{"compound": "orthorhombic SrO2", "space_group": "Cmcm, no. 63", "method": "HSE06", "computed band gap [eV]": 4.4}
{"compound": "tetragonal Mg4MnSTe4 (100) surface", "space_group": "I-4, no. 82", "system": "19.7 Å film", "method": "r2SCAN", "electron affinity [eV]": 3.8}